Computed values

Crystal, System, Theory, Mean length of the stretching bonds [Å], Cartesian force constant between the bond's two atoms (along the bond) [eV/Å²], Share of the named motion in the band [%]
α-cristobalite SiO2(101) with 4.9 single silanols per nm², "band of the Hf-O stretch of OH bonded to Hf (mixed with the bend of OH bonded to Hf; the 3rd highest in wavenumber of 3 such; 2 modes per cell) at the reacting site before the step Hf-O-H* + ZnEt2 → Hf-O-ZnEt* + C2H6 (earlier: HfCl4 binds at O-H and loses Cl as HCl, then H2O replaces the grafted group's Cl with OH, releasing HCl (three times)), 1.6 nm² cell", r²SCAN+rVV10, 2.016, 15.1, 61